Computed values

crystal & symmetry & case & experiment & theory & remark & result \\
\hline
TlAl$_3$Mg$_{10}$ & Cm & - & - & PET-MAD-S 1.6 (machine-learned potential) & - & atomic volume 22 A^3/atom \\
orthorhombic barium indate & - & - & - & optB88-vdW & doubtful: it includes the strain energy of another functional's geometry & formation energy from the elements -2.4 eV per atom \\
SnSi5Ge6 & Cm & - & - & GGA-PBEsol & - & atomic volume 22 A^3/atom \\
Pt4GeSi3 & Pm & - & - & r2SCAN meta-GGA & - & atomic volume 15 A^3/atom \\
cubic barium disilicide & - & - & - & r2SCAN meta-GGA & - & lowest zone-center optical phonon frequency (negative if imaginary) 58.55 1/cm \\
ordered AlP$_{0.75}$As$_{0.25}$ & I-42m & -1% equibiaxial strain in (001) & - & GGA-PBEsol & - & theoretical energy gap 1.2 eV \\
VOCl (vanadium(III) oxychloride) & - & 2D form & - & PBE+U & - & E$_{vac}$ − E$_{VBM}$ 6.9 eV \\
Ta4Co2C & Fd-3m & - & - & GGA-PBE & - & largest on-site spin moment 0.650 μ_B \\
Ta4MoS10 & - & sheet & - & DFT-LDA & - & electronic DOS in a window of about ±0.2 eV centered on the Fermi energy 0.506 states/eV per atom \\
ordered Mg$_{0.25}$Zn$_{0.75}$Te & Amm2 & +0.75% equibiaxial strain in (001) & - & PET-OMat-S (machine-learned potential) & - & strain energy per atom 0.518 meV atom⁻¹; average of the two in-plane principal stresses (tension taken as positive) 0.359 GPa \\
CuAu-ordered GaAs$_{0.5}$Sb$_{0.5}$ & - & in the unit cell of Al$_2$AsSb & - & GGA-PBEsol & doubtful & G$_H$ 31.80 GPa; Hill-averaged Young's modulus 79.86 GPa; C$_{11}$ 97.29 GPa; C$_{12}$ 27.95 GPa; C$_{13}$ 37.73 GPa; C$_{33}$ 89.03 GPa \\
ZnGeN$_2$ (zinc germanium nitride) & R-3m & - & ZnGeN2 (Pna21): band gap = 3.3 eV (approximate value) & SCAN & - & theoretical direct band gap 1.275 eV \\
AlGa$_2$As$_2$Sb & Imm2 & under uniaxial strain of -2.25% in the [100] direction & - & GGA-PBEsol & - & lowest zone-center optical phonon frequency (negative if imaginary) 57.73 1/cm \\
W2S3Se & P3m1 & +2.4% biaxial strain in the (0001) plane & - & GFN1-xTB (tight binding) & - & atomic volume 18 A^3/atom \\
PtS$_2$ (platinum disulfide) & P-3m1 & ε = +3% along [1-100], all other strain components zero & - & PBE+D3(BJ) & - & lowest zone-center optical phonon frequency (negative if imaginary) 281.6 1/cm \\
Sr2TiRuO6 & I4/m & -1.6% biaxial strain in the (001) plane & - & MACE-MPA-0 (machine-learned potential) & - & atomic volume 12 A^3/atom \\